{"compound": "Pt2Ta", "space_group": "Immm, orthorhombic", "method": "HSE06", "bulk modulus B0 [GPa]": 280}
{"compound": "Ir6Zn3Al2Ga", "space_group": "Immm", "system": "+1.2% shear strain between [001] and [010]", "method": "LDA", "average DOS within approximately ±0.4 eV of the Fermi level [states/eV per atom]": 0.317}
{"compound": "Nb2MgS6", "space_group": "C2/m, monoclinic", "method": "PBEsol", "remark": "without LO-TO splitting", "top zone-centre optical mode [cm-1]": 491}
{"compound": "YCaSe2", "space_group": "R-3m, rhombohedral", "method": "rVV10", "E_form [eV atom⁻¹]": -1.89}
{"compound": "AlV5", "space_group": "Cmmm, orthorhombic", "system": "10 GPa", "method": "PBEsol", "wavenumber of the lowest-lying optical phonon at the Brillouin zone centre (negative if imaginary) [cm-1]": 154.7}
{"compound": "Rb2MgGeTe4", "space_group": "I-42m", "system": "-0.8% biaxial strain in the (100) plane", "method": "LDA", "energy difference ΔE with respect to the unstrained lattice [meV per atom]": 0.654, "mean biaxial stress (tension positive) [GPa]": -0.405}
{"compound": "HHgOF", "space_group": "Pnma, orthorhombic", "method": "PBEsol", "remark": "without LO-TO splitting", "top zone-centre optical mode [cm-1]": 3098}
{"compound": "CdMgSSe", "space_group": "P3m1", "method": "r2SCAN", "remark": "without LO-TO splitting", "top zone-centre optical mode [cm-1]": 370}
{"compound": "SnBaF6", "space_group": "Fm-3m, cubic", "system": "biaxial ε∥ = -0.8%, (001) plane", "method": "DD-r2SCANH+SOC", "remark": "doubtful: the k-points may have missed a band edge, or a crossing of bands", "computed band gap [eV]": 12.72}
{"compound": "Mg2STe", "space_group": "R3m, rhombohedral", "method": "PET-OMat-S (machine-learned potential)", "atomic volume [A^3/atom]": 28.4}
{"compound": "ZnIn2S2Se2", "space_group": "P1", "system": "at 8 GPa", "method": "PBEsol+D3", "computed band gap [eV]": 1.16}
{"compound": "AlB2N3", "space_group": "I-4m2, tetragonal", "system": "biaxial ε∥ = -0.5%, (001) plane", "method": "HSE06+BSE", "EB of the lowest-lying direct exciton [eV]": 0.336, "n_BSE(589 nm)": 2.183}
{"compound": "full-Heusler AlFeCo2", "system": "under uniaxial strain of -0.75% in the [111] direction", "method": "HSE06", "computed band gap [eV]": 0.00}
{"compound": "Ni2YB2C", "space_group": "I4/mmm, tetragonal", "system": "biaxial ε∥ = +1.2%, (100) plane", "method": "r2SCAN+rVV10", "average DOS within approximately ±0.2 eV of the Fermi level [states/eV per atom]": 0.512}
{"compound": "LaHBr2", "space_group": "P63/mmc", "method": "HSE06+D3(BJ)", "computed lowest direct bandgap [eV]": 4.851}
{"compound": "In2ZnCu2Se3S2", "space_group": "Cm, monoclinic", "method": "r2SCAN+D3(BJ)-ATM", "CBM effective mass [m0]": 0.08}